DFT results

r2SCAN meta-GGA run on Lu5 Si3 (space group P63/mcm) finished: R at λ = 450 nm = 50 %, R at λ = 550 nm = 49 %, R at λ = 633 nm = 52 %, R at λ = 650 nm = 52 %